Computed values

Ni$_2$AuGa [P4/mmm, tetragonal], Zn at the Ga position, 1 in 8; DFT-r2SCAN; substitution energy 0.41 eV
Fe$_2$Si [P$\bar{3}$m1, trigonal], Ge at the Si position, 1 in 12; SevenNet-0 (machine-learned potential); substitution energy 0.91 eV
Zr$_3$NbC$_2$N$_2$ [R$\bar{3}$m, rhombohedral], W at the Nb position, 1 in 4; DFT-HSE06 (remark: doubtful: it includes the strain energy of another functional's geometry); substitution energy 1.62 eV
Ag$_6$Zn$_6$Sn [C2/m, monoclinic], Mg at the Zn position (site 1 of 2), 1 in 12; DFT-PBEsol; substitution energy -0.10 eV
Ga3NPSb [C2], Te substituting for Sb, 1 in 5; r2SCAN+SOC; substitution energy -0.32 eV
ordered In$_{0.5}$Ga$_{0.5}$Se [Pmm2, orthorhombic], Pb at the Ga position (site 2 of 2), 1 in 8; TM (remark: doubtful: it includes the strain energy of another functional's geometry); substitution energy 1.41 eV
9R-BaRuO$_3$ [R$\bar{3}$m, rhombohedral], Sn at the Ru position (site 2 of 2), 1 in 6; r2SCAN+rVV10 (remark: doubtful: it includes the strain energy of another functional's geometry); substitution energy -1.32 eV
B$_3$Si [Imma, orthorhombic], Rh at the Si position (site 1 of 2), 1 in 8; r2SCAN+rVV10; substitution energy 1.33 eV
chalcopyrite MgSiAs$_2$ [I$\bar{4}$2d, tetragonal], Re at the Mg position, 1 in 16; MACE-MPA-0 (machine-learned potential); substitution energy 3.04 eV
TiMnCoSn [F$\bar{4}$3m, cubic], Mo at the Mn position, 1 in 8; N12; substitution energy 1.22 eV
SrBi$_2$O$_4$ [C2/m, monoclinic], K at the Sr position, 1 in 4; HSE06+D3(BJ); substitution energy 5.14 eV
SnSb$_2$Te$_4$ [R$\bar{3}$m, rhombohedral], Ir at the Sb position, 1 in 8; DFT-HSE06 (remark: doubtful: it includes the strain energy of another functional's geometry); substitution energy 0.09 eV